The (10-10) surface of rhombohedral SrMgPd2 (No. 166) (7.8 Å film) was studied in BEEF-vdW (remark: doubtful), where its mean density of states in a window of roughly ±0.2 eV centred on E_F equals 0.529 states/eV per atom.